{"formula": "tetragonal AgIn₅Se₈", "sg": "P4̄2m, no. 111", "xc": "r²SCAN+rVV10", "bulk modulus B [GPa]": 34}
{"formula": "trigonal AgGa₂", "sg": "P3̄m1, no. 164", "xc": "DFT (r2SCAN)", "bulk modulus B [GPa]": 78}
{"formula": "La3Pd3Bi4", "sg": "I-43d", "xc": "r²SCAN+rVV10", "bulk modulus B [GPa]": 76}
{"formula": "orthorhombic Y₅Rh₂In₄", "sg": "Pbam, no. 55", "xc": "DFT (r2SCAN)", "bulk modulus B [GPa]": 74}
{"formula": "monoclinic Ba₅PI₅", "sg": "C2/m, no. 12", "xc": "r²SCAN+rVV10", "bulk modulus B [GPa]": 22}
{"formula": "Sc6As3Se2S", "sg": "C2/m", "xc": "DFT (r2SCAN)", "bulk modulus B [GPa]": 90}
{"formula": "tetragonal YNi₂Ga₂B", "sg": "P4/mmm, no. 123", "xc": "DFT (r2SCAN)", "bulk modulus B [GPa]": 138}
{"formula": "tetragonal ScZr₂Pt₉", "sg": "P4/mmm, no. 123", "xc": "DFT (r2SCAN)", "bulk modulus B [GPa]": 234}